Simulation summary

## InGeP (space group P63mc), on the lattice of NaGeP
r2SCAN meta-GGA results
theoretical band gap: 0.0 eV

## Pd2YCaAs2 (space group No. 164)
optB88-vdW results
density of states within about 0.2 eV of the Fermi level: 0.483 states/eV per atom